crystal & space group & method & energy of formation [eV/atom] \\
\hline
ScNi2Zn3 & P6/mmm & r²SCAN & -0.36 \\
KNa$_{2}$Sn$_{2}$Br$_{7}$ & Imm2 & r²SCAN+rVV10 & -1.30 \\
Pt5Cu2 & C2/c & r²SCAN & -0.07 \\
Mn$_{2}$GaCr$_{3}$O$_{8}$ & R-3m & r²SCAN+U & -2.29 \\